Computed values

With DD-PBE0 on HSE06 geometries, we obtain for Ru_Al in α-Al2O3 (R-3c, no. 167) (charge +1, spin 1, about C1 symmetry, nucleus: Al with 6 O at 1.83 to 2.00 Å, 2.85 Å from the atom with the most spin) (remark: the isotropic part lacks core polarization) an isotropic ²⁷Al HFCC of 4.24 MHz and a ²⁷Al dipolar hyperfine coupling b (A∥ = a_iso + 2b) of 0.92 MHz.
With hybrid DFT (HSE06), we obtain for the Ti_Al–Y_Al pair in 2H-AlN (charge 0, spin 1/2, about Cs symmetry, nucleus: Al with 4 N at 1.87 to 1.90 Å, 3.17 Å from the atom with the most spin, mean of 2 alike) (remark: the isotropic part lacks core polarization) an isotropic ²⁷Al HFCC of 14.0 MHz and a ²⁷Al dipolar hyperfine coupling b (A∥ = a_iso + 2b) of 1.16 MHz.